Simulation summary

compound & case & functional & result \\
\hline
Ni$_2$In$_3$ & (0001) thin film, about 10 Å thick, with gold in place of the outermost indium & PBEsol & average nearest-neighbour interatomic distance 2.535 angstrom; thickness between the outermost atoms 8.687 angstrom \\
vacancy-ordered double perovskite Cs$_2$TeCl$_6$(111) slab & 18.1 Å thick film & PBEsol & average nearest-neighbour interatomic distance 2.787 angstrom; film thickness (nucleus to nucleus) 14.97 angstrom; closest atom–atom distance 2.536 angstrom \\